| formula | symmetry | system | theory | r²SCAN intraband plasma frequency with spin-orbit coupling correction, if any [eV] |
|---|---|---|---|---|
| Ca2YAu3 | Cmcm | spin-orbit: if heavy | the bands' velocities (r2SCAN, with PBEsol's spin-orbit correction) | 3.40 |